Simulation summary

A-La2O3, pair made of lanthanum-site zirconium and a native oxygen interstitial, charge 0, spin 1/2, about Cs symmetry, nucleus: Zr with 5 O at 2.01 to 2.13 Å, part of the defect, 3.33 Å from the atom with the most spin
functional: DD-PBE0 on HSE06 geometries
remark: this charge is never the stable one; the isotropic part is numerically unsure by about 3 MHz; the isotropic part lacks core polarization
isotropic hyperfine parameter a for zirconium-91: 2.86 MHz

amorphous InGaZnO4 generated with a cooling rate of 3 K/ps, Zn atom (bonded to 4 O; 3.16 Å from the defect) at an O vacancy with one H 4.4 Å away (charge +1; as H on metal; the missing O was bonded to 2 Ga and 1 Zn; the metals nearest to the vacant site are Ga at 1.8 Å, Ga at 2.0 Å, Zn at 2.7 Å, Zn at 2.9 Å and Zn at 3.2 Å)
functional: r²SCAN
remark: not checked against measurements; a learned potential made the glass; without the cell's charged background, about 0.2 eV higher per unit of positive charge; with the core hole its sign may differ
initial-state contribution to the Zn 1s binding energy shift from the average over Zn atoms in the defect-free film: 0.01 eV
initial-state ΔBE(Zn 1s) vs. the same atom without the defect: 0.02 eV